Simulation summary

When KIr2As2 [I4/mmm] is calculated with DFT (r2SCAN), the lowest optical vibration at Γ is 98 cm⁻¹ and the highest vibration at Γ, without the longitudinal shift is 261 cm⁻¹.
We ran r2SCAN+rVV10 on CuGaSi2As4 [I-4] and found that its lowest optical vibration at Γ is 84 cm⁻¹ and its highest vibration at Γ, with the longitudinal shift is 407 cm⁻¹.